Relaxed structures from a DFT study of Ge at the Σ5 (210)[001] symmetric tilt grain boundary in fcc Ir

They can include metastable forms and reference structures, such as a clean host or a free molecule. Learned potentials proposed many of the starting structures, and made any amorphous part.

A periodic cell (GeIr149), relaxed in r2SCAN with the first 25 atoms held:
150
Lattice="9.6125 4.2988 0 0 8.5976 0 0 0 26.6006" pbc="T T T"
Ir 0 0.479 1.174
Ir 1.923 4.778 1.174
Ir 5.767 4.778 1.174
Ir 3.845 9.077 1.174
Ir 7.69 9.077 1.174
Ir 0 3.017 1.84
Ir 3.845 3.017 1.84
Ir 1.923 7.316 1.84
Ir 5.767 7.316 1.84
Ir 7.69 11.615 1.84
Ir 0 2.996 24.702
Ir 3.845 2.996 24.702
Ir 1.923 7.295 24.702
Ir 5.767 7.295 24.702
Ir 7.69 11.594 24.702
Ir 0 0.45 25.368
Ir 1.923 4.749 25.368
Ir 5.767 4.749 25.368
Ir 3.845 9.048 25.368
Ir 7.69 9.048 25.368
Ir 1.922 2.208 26.577
Ir 0 6.507 26.577
Ir 3.845 6.507 26.577
Ir 7.69 6.507 26.577
Ir 5.767 10.806 26.577
Ir 1.922 1.299 2.749
Ir 0 5.598 2.749
Ir 3.845 5.598 2.749
Ir 7.689 5.598 2.749
Ir 5.767 9.896 2.749
Ir 1.922 3.857 3.645
Ir 5.767 3.857 3.645
Ir -0.001 8.156 3.645
Ir 3.845 8.156 3.646
Ir 7.689 8.156 3.645
Ir 0 2.156 4.454
Ir 3.844 2.156 4.453
Ir 1.922 6.454 4.454
Ir 5.767 6.454 4.454
Ir 7.689 10.753 4.454
Ir 3.844 4.729 5.328
Ir 7.689 4.73 5.327
Ir 1.922 9.028 5.329
Ir 5.766 9.028 5.329
Ir 9.611 9.029 5.327
Ir 1.922 3.012 6.232
Ir 5.767 3.012 6.232
Ir 0 7.312 6.232
Ir 3.845 7.312 6.232
Ir 7.689 7.312 6.232
Ir 1.922 5.603 7.01
Ir 5.766 5.603 7.01
Ir 9.611 5.603 7.011
Ir 3.844 9.901 7.014
Ir 7.69 9.902 7.011
Ir 0 3.886 7.915
Ir 3.845 3.885 7.914
Ir 7.689 3.886 7.915
Ir 1.924 8.186 7.916
Ir 5.766 8.186 7.916
Ir 1.924 2.16 8.79
Ir 0.001 6.461 8.788
Ir 3.844 6.46 8.791
Ir 7.687 6.461 8.788
Ir 5.765 10.758 8.79
Ir 0 0.461 9.596
Ir 1.921 4.76 9.595
Ir 5.766 4.76 9.594
Ir 3.844 9.052 9.611
Ir 7.688 9.058 9.596
Ir 0.001 3.015 10.489
Ir 3.844 3.022 10.492
Ir 1.925 7.316 10.498
Ir 5.763 7.316 10.498
Ir 7.687 11.613 10.489
Ir 1.921 1.299 11.409
Ir -0.001 5.594 11.399
Ir 3.844 5.601 11.408
Ir 7.689 5.594 11.4
Ir 5.765 9.896 11.408
Ir 1.92 3.841 12.066
Ir 5.768 3.84 12.066
Ir 3.844 8.143 12.088
Ir 7.691 8.128 12.062
Ir 9.609 12.427 12.062
Ir 9.607 6.395 13.248
Ir 7.695 10.695 13.247
Ir 3.845 2.091 13.291
Ir 1.918 6.395 13.263
Ir 5.772 6.395 13.264
Ir 1.912 3.852 14.473
Ir 5.778 3.851 14.473
Ir 7.702 8.147 14.467
Ir 3.846 8.172 14.52
Ir 9.601 12.446 14.467
Ir 1.894 1.31 15.112
Ir 3.845 5.621 15.141
Ir 7.698 5.597 15.135
Ir 5.796 9.907 15.112
Ir 9.605 9.896 15.135
Ir 3.845 3.017 16.032
Ir 1.913 7.301 16.04
Ir 5.777 7.301 16.041
Ir 9.608 7.32 16.055
Ir 7.694 11.619 16.055
Ir 0.01 0.457 16.945
Ir 1.917 4.752 16.947
Ir 5.773 4.753 16.947
Ir 7.68 9.054 16.945
Ge 3.846 9.098 16.983
Ir 1.918 2.152 17.742
Ir 5.773 10.75 17.742
Ir 3.845 6.434 17.756
Ir 7.692 6.457 17.755
Ir 9.611 10.755 17.755
Ir 3.845 3.859 18.624
Ir 7.7 3.887 18.633
Ir 1.925 8.165 18.617
Ir 5.766 8.165 18.616
Ir 9.603 8.185 18.634
Ir -0.001 1.281 19.527
Ir 1.922 5.587 19.53
Ir 5.767 5.586 19.529
Ir 3.845 9.899 19.528
Ir 7.69 9.879 19.526
Ir 1.917 2.993 20.307
Ir 5.774 2.993 20.308
Ir 3.846 7.301 20.299
Ir 7.696 7.292 20.32
Ir 9.608 11.59 20.319
Ir 0.002 4.712 21.218
Ir 3.845 4.71 21.214
Ir 7.687 4.712 21.218
Ir 1.923 9.01 21.211
Ir 5.766 9.009 21.21
Ir 3.845 2.139 22.099
Ir 1.924 6.435 22.086
Ir 5.767 6.435 22.086
Ir 9.609 6.434 22.078
Ir 7.694 10.734 22.078
Ir 1.921 3.836 22.895
Ir 5.769 3.835 22.895
Ir 0.003 8.134 22.898
Ir 3.845 8.137 22.892
Ir 7.689 8.133 22.898
Ir 1.919 1.278 23.789
Ir 3.845 5.578 23.79
Ir 7.691 5.577 23.793
Ir 5.771 9.875 23.79
Ir 9.611 9.877 23.793

A slab (GeIr149), relaxed in r2SCAN with the first 25 atoms held:
150
Lattice="9.6125 4.2988 0 0 8.5976 0 0 0 38" pbc="T T F"
Ir 3.841 2.992 17.566
Ir 1.919 7.29 17.566
Ir 5.764 7.291 17.566
Ir 9.609 7.291 17.566
Ir 7.686 11.589 17.566
Ir 1.919 4.738 18.228
Ir 5.764 4.738 18.228
Ir 9.609 4.738 18.228
Ir 3.841 9.037 18.228
Ir 7.686 9.037 18.228
Ir 1.919 2.225 19.44
Ir 3.841 6.523 19.44
Ir 7.686 6.523 19.44
Ir 5.764 10.822 19.44
Ir 9.609 10.822 19.44
Ir 1.919 4.814 20.633
Ir 5.764 4.814 20.633
Ir 9.609 4.814 20.633
Ir 3.841 9.113 20.633
Ir 7.686 9.113 20.633
Ir 3.841 3.043 21.301
Ir 1.919 7.341 21.301
Ir 5.764 7.341 21.301
Ir 9.609 7.341 21.301
Ir 7.686 11.64 21.301
Ge 3.844 4.657 5.678
Ir 3.843 2.145 6.451
Ir 1.949 6.393 6.46
Ir 5.74 6.394 6.46
Ir 9.59 6.391 6.498
Ir 7.71 10.691 6.498
Ir 1.893 3.809 7.235
Ir 5.793 3.81 7.235
Ir 0.007 8.116 7.238
Ir 7.68 8.116 7.238
Ir 3.843 8.16 7.239
Ir 1.922 1.233 7.969
Ir 0.012 5.527 7.981
Ir 7.674 5.527 7.982
Ir 5.764 9.832 7.969
Ir 3.843 5.571 8.088
Ir 3.843 2.992 8.938
Ir 1.928 7.305 8.914
Ir 5.758 7.305 8.914
Ir 9.597 7.302 8.928
Ir 7.701 11.6 8.928
Ir 0.001 0.429 9.793
Ir 1.922 4.724 9.799
Ir 5.764 4.724 9.799
Ir 3.843 9.025 9.792
Ir 7.685 9.027 9.794
Ir 1.916 2.126 10.607
Ir 0.007 6.425 10.609
Ir 7.678 6.424 10.609
Ir 5.769 10.723 10.608
Ir 3.842 6.434 10.651
Ir 3.842 3.841 11.493
Ir 7.691 3.844 11.487
Ir 9.605 8.143 11.487
Ir 1.921 8.15 11.493
Ir 5.763 8.15 11.492
Ir 1.919 5.559 12.372
Ir 5.764 5.559 12.372
Ir 9.605 5.561 12.365
Ir 3.841 9.861 12.366
Ir 7.691 9.86 12.365
Ir 1.916 2.974 13.169
Ir 5.768 2.974 13.169
Ir 0.001 7.271 13.171
Ir 3.842 7.277 13.181
Ir 7.684 7.271 13.171
Ir 3.842 4.697 14.084
Ir 7.689 4.698 14.086
Ir 1.92 8.999 14.082
Ir 5.764 8.998 14.082
Ir 9.607 8.997 14.086
Ir 3.842 2.121 14.942
Ir 1.92 6.417 14.944
Ir 5.764 6.417 14.944
Ir 9.608 6.417 14.939
Ir 7.689 10.716 14.939
Ir 1.918 3.817 15.751
Ir 5.766 3.817 15.751
Ir 3.841 8.118 15.754
Ir 7.686 8.118 15.752
Ir 9.611 12.416 15.752
Ir 1.919 1.27 16.654
Ir 3.841 5.572 16.659
Ir 7.686 5.572 16.658
Ir 5.762 9.869 16.654
Ir 9.608 9.87 16.658
Ir 1.919 1.32 22.218
Ir 3.84 5.624 22.217
Ir 7.687 5.623 22.215
Ir 5.762 9.922 22.215
Ir 9.61 9.922 22.217
Ir 1.919 3.881 23.092
Ir 5.765 3.886 23.096
Ir 3.842 8.184 23.094
Ir 7.686 8.185 23.097
Ir 9.609 12.482 23.095
Ir 3.841 2.184 23.914
Ir 1.918 6.475 23.93
Ir 5.763 6.481 23.911
Ir 9.608 6.482 23.914
Ir 7.686 10.78 23.912
Ir 3.847 4.753 24.801
Ir 7.689 4.753 24.792
Ir 1.92 9.054 24.795
Ir 5.762 9.052 24.792
Ir 9.604 9.052 24.801
Ir 1.919 3.043 25.673
Ir 5.759 3.043 25.664
Ir 3.846 7.334 25.674
Ir 7.691 7.341 25.664
Ir 9.605 11.633 25.674
Ir -0.001 1.331 26.496
Ir 1.92 5.629 26.49
Ir 5.774 5.637 26.505
Ir 3.84 9.928 26.496
Ir 7.678 9.936 26.505
Ir 0.003 3.911 27.39
Ir 3.836 3.911 27.39
Ir 7.684 3.912 27.368
Ir 1.919 8.204 27.375
Ir 5.768 8.21 27.368
Ir 1.92 2.225 28.232
Ir 0.003 6.501 28.207
Ir 3.837 6.501 28.207
Ir 7.694 6.506 28.205
Ir 5.758 10.805 28.204
Ir 1.919 4.778 29.124
Ir 5.786 4.779 29.062
Ir 9.608 4.791 29.056
Ir 3.842 9.09 29.056
Ir 7.665 9.078 29.061
Ir 0.049 3.034 30.007
Ir 3.792 3.034 30.009
Ir 1.922 7.263 30.036
Ir 5.769 7.316 29.993
Ir 7.685 11.614 29.993
Ir 1.921 1.254 30.698
Ir 3.896 5.616 30.723
Ir 9.558 9.916 30.724
Ir 7.702 5.618 30.761
Ir 5.75 9.916 30.761
Ir 5.744 3.876 31.467
Ir 3.861 8.189 31.485
Ir 7.712 8.175 31.467
Ir 9.594 12.488 31.484

A slab (GeIr149), relaxed in r2SCAN with the first 25 atoms held:
150
Lattice="9.6125 4.2988 0 0 8.5976 0 0 0 38" pbc="T T F"
Ir 3.841 2.992 17.566
Ir 1.919 7.29 17.566
Ir 5.764 7.291 17.566
Ir 9.609 7.291 17.566
Ir 7.686 11.589 17.566
Ir 1.919 4.738 18.228
Ir 5.764 4.738 18.228
Ir 9.609 4.738 18.228
Ir 3.841 9.037 18.228
Ir 7.686 9.037 18.228
Ir 1.919 2.225 19.44
Ir 3.841 6.523 19.44
Ir 7.686 6.523 19.44
Ir 5.764 10.822 19.44
Ir 9.609 10.822 19.44
Ir 1.919 4.814 20.633
Ir 5.764 4.814 20.633
Ir 9.609 4.814 20.633
Ir 3.841 9.113 20.633
Ir 7.686 9.113 20.633
Ir 3.841 3.043 21.301
Ir 1.919 7.341 21.301
Ir 5.764 7.341 21.301
Ir 9.609 7.341 21.301
Ir 7.686 11.64 21.301
Ir -0.001 2.117 6.497
Ir 3.845 2.117 6.497
Ir 1.922 6.415 6.497
Ir 5.767 6.415 6.497
Ir 7.689 10.714 6.497
Ir 1.92 3.825 7.242
Ir 5.765 3.825 7.242
Ir 3.843 8.123 7.242
Ir 7.688 8.123 7.242
Ir 9.61 12.422 7.242
Ir 1.921 1.227 7.984
Ir 3.843 5.526 7.984
Ir 7.688 5.526 7.984
Ir 5.766 9.825 7.984
Ir 9.611 9.825 7.984
Ir 3.843 3.01 8.925
Ir 1.92 7.309 8.925
Ir 5.765 7.309 8.925
Ir 9.61 7.309 8.925
Ir 7.688 11.608 8.925
Ir 1.92 4.729 9.799
Ir 5.765 4.729 9.799
Ir 9.61 4.729 9.799
Ir 3.843 9.028 9.799
Ir 7.688 9.028 9.799
Ir 1.92 2.125 10.61
Ir 3.842 6.424 10.61
Ir 7.687 6.424 10.61
Ir 5.765 10.723 10.61
Ir 9.61 10.723 10.61
Ir 3.842 3.848 11.489
Ir 7.687 3.848 11.489
Ir 1.92 8.146 11.489
Ir 5.764 8.146 11.489
Ir 9.609 8.146 11.489
Ir 1.919 5.562 12.367
Ir 5.764 5.562 12.367
Ir 9.609 5.562 12.367
Ir 3.841 9.861 12.367
Ir 7.686 9.861 12.367
Ir 1.92 2.975 13.169
Ir 5.765 2.975 13.169
Ir 3.842 7.274 13.17
Ir 7.687 7.274 13.169
Ir 9.61 11.572 13.17
Ir 3.842 4.7 14.084
Ir 7.686 4.7 14.084
Ir 1.919 8.999 14.085
Ir 5.764 8.999 14.084
Ir 9.609 8.999 14.084
Ir 3.842 2.119 14.94
Ir 1.919 6.418 14.94
Ir 5.764 6.418 14.94
Ir 9.609 6.418 14.94
Ir 7.687 10.717 14.94
Ir 1.919 3.819 15.751
Ir 5.764 3.819 15.751
Ir 3.842 8.118 15.751
Ir 7.686 8.118 15.751
Ir 9.609 12.417 15.751
Ir 1.918 1.273 16.656
Ir 3.841 5.572 16.656
Ir 7.686 5.572 16.657
Ir 5.763 9.871 16.656
Ir 9.608 9.87 16.656
Ir 1.919 1.321 22.219
Ir 3.841 5.624 22.215
Ir 7.686 5.623 22.216
Ir 5.764 9.922 22.216
Ir 9.609 9.923 22.215
Ir 1.92 3.881 23.091
Ir 5.766 3.885 23.097
Ir 3.843 8.186 23.096
Ir 7.685 8.185 23.097
Ir 9.608 12.485 23.097
Ir 3.843 2.184 23.915
Ir 1.919 6.481 23.919
Ir 5.761 6.482 23.912
Ir 9.607 6.483 23.915
Ir 7.689 10.78 23.912
Ir 3.848 4.753 24.799
Ir 7.687 4.755 24.794
Ir 1.919 9.055 24.799
Ir 5.765 9.053 24.795
Ir 9.604 9.053 24.799
Ir 1.919 3.043 25.668
Ir 5.763 3.042 25.668
Ir 3.847 7.337 25.678
Ir 7.688 7.341 25.667
Ir 9.604 11.636 25.678
Ir -0.001 1.332 26.499
Ir 1.92 5.641 26.456
Ir 5.768 5.635 26.509
Ir 3.84 9.93 26.5
Ir 7.684 9.934 26.509
Ir 0.006 3.913 27.382
Ir 3.833 3.913 27.382
Ir 7.686 3.911 27.375
Ir 1.92 8.207 27.382
Ir 5.765 8.21 27.374
Ir 1.921 2.217 28.226
Ir 0.01 6.499 28.222
Ir 3.831 6.498 28.221
Ir 7.683 6.5 28.204
Ir 5.77 10.799 28.203
Ir 1.92 4.798 29.071
Ir 5.768 4.774 29.069
Ir 9.608 4.794 29.066
Ir 3.844 9.094 29.067
Ir 7.684 9.073 29.068
Ir 0.009 3.022 30.003
Ir 3.834 3.022 30.004
Ir 1.921 7.303 30.036
Ir 5.759 7.309 29.991
Ir 7.694 11.607 29.99
Ir 1.92 1.278 30.745
Ir 3.873 5.611 30.773
Ir 7.687 5.609 30.768
Ir 5.767 9.907 30.768
Ir 9.58 9.911 30.773
Ge 1.921 3.874 31.528
Ir 5.783 3.873 31.486
Ir 3.869 8.196 31.503
Ir 7.674 8.173 31.487
Ir 9.586 12.496 31.502

A slab (GeIr150), relaxed in r2SCAN with the first 25 atoms held:
151
Lattice="9.6125 4.2988 0 0 8.5976 0 0 0 38" pbc="T T F"
Ir 3.841 2.992 17.566
Ir 1.919 7.29 17.566
Ir 5.764 7.291 17.566
Ir 9.609 7.291 17.566
Ir 7.686 11.589 17.566
Ir 1.919 4.738 18.228
Ir 5.764 4.738 18.228
Ir 9.609 4.738 18.228
Ir 3.841 9.037 18.228
Ir 7.686 9.037 18.228
Ir 1.919 2.225 19.44
Ir 3.841 6.523 19.44
Ir 7.686 6.523 19.44
Ir 5.764 10.822 19.44
Ir 9.609 10.822 19.44
Ir 1.919 4.814 20.633
Ir 5.764 4.814 20.633
Ir 9.609 4.814 20.633
Ir 3.841 9.113 20.633
Ir 7.686 9.113 20.633
Ir 3.841 3.043 21.301
Ir 1.919 7.341 21.301
Ir 5.764 7.341 21.301
Ir 9.609 7.341 21.301
Ir 7.686 11.64 21.301
Ir -0.001 2.116 6.498
Ir 3.845 2.116 6.498
Ir 1.922 6.415 6.498
Ir 5.767 6.415 6.498
Ir 7.689 10.713 6.498
Ir 1.921 3.824 7.244
Ir 5.766 3.824 7.244
Ir 3.843 8.123 7.244
Ir 7.688 8.123 7.244
Ir 9.611 12.421 7.244
Ir 1.921 1.226 7.985
Ir 3.843 5.525 7.985
Ir 7.688 5.525 7.985
Ir 5.766 9.824 7.985
Ir 9.611 9.824 7.985
Ir 3.843 3.009 8.926
Ir 1.92 7.308 8.926
Ir 5.765 7.308 8.926
Ir 9.61 7.308 8.926
Ir 7.688 11.607 8.926
Ir 1.92 4.728 9.8
Ir 5.765 4.729 9.8
Ir 9.61 4.728 9.8
Ir 3.843 9.027 9.8
Ir 7.688 9.027 9.8
Ir 1.92 2.124 10.611
Ir 3.842 6.423 10.611
Ir 7.687 6.423 10.611
Ir 5.765 10.722 10.611
Ir 9.61 10.722 10.611
Ir 3.842 3.847 11.49
Ir 7.687 3.847 11.49
Ir 1.92 8.146 11.49
Ir 5.765 8.146 11.49
Ir 9.61 8.146 11.49
Ir 1.919 5.561 12.368
Ir 5.764 5.561 12.368
Ir 9.609 5.561 12.368
Ir 3.841 9.86 12.368
Ir 7.686 9.86 12.368
Ir 1.92 2.974 13.17
Ir 5.765 2.974 13.17
Ir 3.842 7.273 13.17
Ir 7.687 7.273 13.17
Ir 9.61 11.572 13.17
Ir 3.842 4.7 14.085
Ir 7.687 4.7 14.085
Ir 1.919 8.999 14.085
Ir 5.764 8.998 14.085
Ir 9.609 8.999 14.085
Ir 3.842 2.119 14.941
Ir 1.919 6.418 14.941
Ir 5.764 6.418 14.941
Ir 9.609 6.418 14.941
Ir 7.687 10.716 14.941
Ir 1.919 3.819 15.751
Ir 5.764 3.819 15.751
Ir 3.842 8.118 15.751
Ir 7.687 8.118 15.751
Ir 9.609 12.417 15.751
Ir 1.919 1.273 16.657
Ir 3.841 5.572 16.657
Ir 7.686 5.572 16.657
Ir 5.763 9.87 16.656
Ir 9.608 9.87 16.657
Ir 1.919 1.322 22.219
Ir 3.841 5.622 22.217
Ir 7.686 5.623 22.214
Ir 5.763 9.922 22.214
Ir 9.609 9.92 22.218
Ir 1.92 3.886 23.099
Ir 5.764 3.886 23.096
Ir 3.843 8.183 23.097
Ir 7.687 8.185 23.095
Ir 9.608 12.482 23.097
Ir 3.841 2.182 23.915
Ir 1.919 6.482 23.914
Ir 5.764 6.481 23.912
Ir 9.609 6.481 23.915
Ir 7.685 10.78 23.912
Ir 3.843 4.753 24.799
Ir 7.687 4.753 24.795
Ir 1.919 9.05 24.802
Ir 5.765 9.052 24.795
Ir 9.608 9.052 24.799
Ir 1.919 3.038 25.673
Ir 5.766 3.04 25.668
Ir 3.84 7.338 25.672
Ir 7.684 7.339 25.668
Ir 9.609 11.637 25.671
Ir -0.001 1.334 26.49
Ir 1.92 5.631 26.498
Ir 5.766 5.631 26.497
Ir 3.841 9.931 26.49
Ir 7.685 9.93 26.497
Ir 3.842 3.909 27.38
Ir 7.69 3.904 27.379
Ir 1.92 8.213 27.392
Ir 5.762 8.203 27.379
Ir 9.61 8.208 27.38
Ir 1.92 2.202 28.219
Ir 0.003 6.512 28.222
Ir 3.838 6.512 28.222
Ir 7.701 6.497 28.203
Ir 5.752 10.796 28.203
Ir 0 0.492 29.078
Ir 1.919 4.793 29.066
Ir 5.764 4.79 29.063
Ir 3.838 9.09 29.078
Ir 7.687 9.089 29.063
Ir 3.846 3.008 30.02
Ir 1.921 7.311 30.034
Ir 5.77 7.307 29.969
Ir 9.609 7.307 30.02
Ir 7.685 11.606 29.968
Ir 1.921 1.339 30.816
Ir 3.856 5.591 30.756
Ir 7.678 5.617 30.755
Ir 5.776 9.915 30.755
Ir 9.597 9.89 30.756
Ir 1.922 3.912 31.501
Ir 5.789 3.881 31.492
Ir 3.926 8.19 31.544
Ir 7.668 8.18 31.492
Ir 9.529 12.489 31.545
Ge 1.921 8.312 32.808
